Pt2KS3 (R-3m, #166)
functional: r2SCAN+rVV10
net magnetic moment: 0.0 μB/atom

Ho6CaSe8 (Fm-3m, #225)
functional: DFT-r2SCAN
bulk modulus: 76 GPa

SnCs2Se3(20-1) surface (C2/m, #12)
functional: r2SCAN+rVV10
surface energy: 0.2 J/m2

Tl2Li2GeTe4 (Fmm2, #42)
functional: DFT-r2SCAN
electronic permittivity: 10.02

CuSrP (P6_3/mmc, #194)
functional: r2SCAN, from the Fermi surface
mean plasma frequency: 0.68 eV

IrCaB (Cmce, #64)
functional: DFT-r2SCAN
volume: 18 Å³/atom

sarcopside Fe3P2O8 (P2_1/c, #14)
functional: PBEsol+DMFT at 600 K with no U on the anions, paramagnetic, at long wavelengths
long-wave refractive index by DMFT: 1.738
measured: refractive index = 1.73 (sarcopside, at 589 nm, greatest principal value, natural mineral)

Hg2AgBS4 (I-4, #82)
functional: DFT-r2SCAN
density: 6.45 g/cm³
energy above competing phases: 49 meV/atom
cohesive energy: 2.98 eV/atom

Mg4CsSb2P (P4/mmm, #123), wavelength: 355, thickness: 2000, diameter: 80, bias: 5, gap: HSE06, bands: semilocal, electron mobility: 200
functional: a device simulation on DFT inputs
remark: with an input set by hand
mobility of electrons in the photodiode: 200.0 cm²/(V s)

MgBaO2 (P3_121, #152)
functional: PBE0
net magnetic moment: 0.0 μB/atom

Ta2MgBa3O9 (P-3m1, #164)
functional: DFT-r2SCAN
lattice thermal conductivity along a at 300 K by the Boltzmann equation in r2SCAN: 6.40 W/(m K)
lattice thermal conductivity along b at 300 K by the Boltzmann equation in r2SCAN: 6.40 W/(m K)
lattice thermal conductivity along c at 300 K by the Boltzmann equation in r2SCAN: 5.55 W/(m K)
free path beyond which half of the heat is carried at 300 K by the Boltzmann equation in r2SCAN: 28.1 nm
mean lattice thermal conductivity with one isotope of each element at 300 K by the Boltzmann equation in r2SCAN: 6.15 W/(m K)
share of the heat-carrying phonons' scattering that is by four-phonon collisions at 300 K by the Boltzmann equation in r2SCAN: 5.0 %

In2Mg3Se6 (R3, #146)
functional: DFT-r2SCAN
bulk modulus: 33 GPa

Y3GeTe2(010) surface (Immm, #71)
functional: r2SCAN+rVV10
work function: 3.1 eV

MgGeN2 (Pna2_1, #33), temperature: 300
functional: Boltzmann equation in PET-MAD, on a structure that the potential relaxed and DFT didn't
mean lattice thermal conductivity at 300 K by the Boltzmann equation in a learned potential: 62.89 W/(m K)
lattice thermal conductivity in its best direction at 300 K by the Boltzmann equation in a learned potential: 67.65 W/(m K)
lattice thermal conductivity in its worst direction at 300 K by the Boltzmann equation in a learned potential: 59.90 W/(m K)
ratio of the best direction's lattice thermal conductivity to the worst's at 300 K by the Boltzmann equation in a learned potential: 1.13
mean lattice thermal conductivity with one isotope of each element at 300 K by the Boltzmann equation in a learned potential: 69.10 W/(m K)
mean width of the phonons, as a share of their frequency, at 300 K by the Boltzmann equation in a learned potential: 0.42 %

Zn4TeS3 (R3m, #160)
functional: DFT-HSE06
lattice thermal conductivity in its best direction at 300 K by the Boltzmann equation in HSE06: 11.76 W/(m K)

Sr5Si2Bi (I4/mcm, #140)
functional: r2SCAN+rVV10
bulk modulus: 35 GPa

Sc2Mo (P21/m), no spin
functional: DFT-r2SCAN
volume: 21 Å³/atom

SnBeAg2Se4 (I-4, #82)
functional: r2SCAN's bands and phonons, by Fröhlich's formula
Fröhlich coupling α of the more strongly coupled carrier, with r2SCAN's phonons: 0.6

SnGa2MgN4 (Pmn2_1, #31)
functional: DFT-r2SCAN
density: 5.59 g/cm³
energy above competing phases: 21 meV/atom
cohesive energy: 4.28 eV/atom

Zn4TeSe3 (P-43m, #215)
functional: DFT-r2SCAN
density: 5.38 g/cm³
energy above competing phases: 20 meV/atom

SnAg2SrSe4 (I222, #23)
functional: DFT-HSE06
computed least direct gap: 1.02 eV

TiZrPb2O6(110) surface (P4mm, #99)
functional: DFT-r2SCAN
surface energy: 0.9 J/m2

PtRb2O2 (Immm, #71)
functional: DFT-r2SCAN
net magnetic moment: 0.0 μB/atom

Y4Te7 (P-42m, #111)
functional: r2SCAN+rVV10
formation energy: -1.5 eV/atom